{"formula": "the reaction Rh(acac)(CO)2* → Rh(acac)(CO)* + CO* on Rh(211) precovered with 5.6 Al per nm²", "case": "1.78 nm² cell, acac: acetylacetonate", "xc": "optB88-vdW//rev-vdW-DF2", "remark": "the same calculation in rev-vdW-DF2 missed its lab check on clean surfaces' barriers", "ETS − E(gas-phase reactant) [eV]": -5.29}
{"formula": "fluorinated m-ZrO2(-111) (18.0 F/nm²)", "case": "recoil ejection of ZrF from the surface, kick along the outward normal to the group ZrF as a whole, which has 3 Zr-O and 4 Zr-F bonds to the surface and whose Zr lies 1.80 Å below the highest atom, 1.33 nm² cell at 0 K, one trajectory after a recoil of 15.45 eV, the departing fragment being the kicked atoms with any ligands that hung on them, less any that have broken away", "xc": "r2SCAN molecular dynamics", "peak retarding force on the leaving fragment [eV/Å]": 5.56, "fragment rise at F_max [Å]": 1.91}
{"formula": "antipolar orthorhombic (Pbca) Hf0.5Zr0.5O2 with Ba on 6.25% of the cation sites and Ta on 12.5% of the cation sites", "case": "stress-free, one quasi-random Hf13Zr13Ta4Ba2O64 cell", "xc": "r2SCAN+rVV10", "mean net Bader charge of Ta [e]": 3.02, "mean net Bader charge of Hf [e]": 2.73, "mean net Bader charge of Zr [e]": 2.68, "mean net Bader charge of Ba [e]": 1.53, "mean net Bader charge of O [e]": -1.34}
{"formula": "amorphous gallium zinc oxide with an atomic Ga:Zn ratio of 1:5", "case": "O atom (bonded to 4 Zn; 3.38 Å from the defect) at an O vacancy holding one H (charge -1; as H on metal; the missing O was bonded to 4 Zn; nearest metals Zn at 1.6 Å, Zn at 1.8 Å, Zn at 1.8 Å, Zn at 2.5 Å and Zn at 3.4 Å)", "xc": "LAK on r2SCAN geometries", "remark": "such values missed their lab check; a learned potential made the glass; metals trap two of the electrons, and in HSE06 such forms are almost never as stable as charge +1", "nuclear quadrupole coupling constant C_Q of ¹⁷O [MHz]": -1.58}